First-principles data

PtLuP(10-11) surface (P-6m2), slab: large by the study of adsorption in BEEF-vdW (on RPBE's structures) => standard deviation of the carbon adsorption energy over the BEEF-vdW ensemble 0.48 eV, standard deviation of the oxygen adsorption energy over the BEEF-vdW ensemble 0.30 eV, BEEF-vdW ensemble uncertainty in the adsorption energy difference between C and O 0.70 eV